an O vacancy near the interface of monoclinic ZrO2(001) on amorphous SiO2, 3.5 Å into the amorphous SiO2 from interface 2, at a site bonded to 2 Si by HSE06 (remark: one site in one model; a nearby site is lower; a lower state of another sort isn't counted; includes a wider rearrangement of the stack; this method missed its lab check) => transition level above valence band of monoclinic ZrO2 (+2/0) 2.12 eV, transition level below conduction band of monoclinic ZrO2 (+2/0) 3.09 eV, transition level above valence band of amorphous SiO2 (+2/0) 2.73 eV, transition level below conduction band of amorphous SiO2 (+2/0) 4.74 eV